Computed values

[DFT-r2SCAN] mercury vanadium oxide (Hg₂VO₃) in P1̄, (011)-oriented surface: surface energy = 0.37 J/m2